First-principles data

* HgZnO$_2$ in R-3m: DD-r²SCANH with spin-orbit coupling excess of the least direct gap over the band gap by DD-r2SCANH 0.05 eV
* spodumene (LiAlSi$_2$O$_6$): DD-r²SCANH excess of the least direct gap over the band gap by DD-r2SCANH 0.10 eV
* HfSiO$_4$ in I4$_1$/amd: DD-r²SCANH with spin-orbit coupling excess of the least direct gap over the band gap by DD-r2SCANH 0.40 eV
* CsBi$_2$F$_7$ in Immm: DD-r²SCANH with spin-orbit coupling excess of the least direct gap over the band gap by DD-r2SCANH 0.09 eV
* weberite Sr$_2$Sb$_2$O$_7$: DD-r²SCANH with spin-orbit coupling excess of the least direct gap over the band gap by DD-r2SCANH 0.33 eV
* ScOF in Pca21: DD-r²SCANH excess of the least direct gap over the band gap by DD-r2SCANH 0.08 eV
* Cs$_2$(IO$_3$)I in R3m: DD-r²SCANH with spin-orbit coupling excess of the least direct gap over the band gap by DD-r2SCANH 0.03 eV
* CaAl$_2$ThO$_6$ in Pmc2$_1$: DD-r²SCANH with spin-orbit coupling excess of the least direct gap over the band gap by DD-r2SCANH 0.06 eV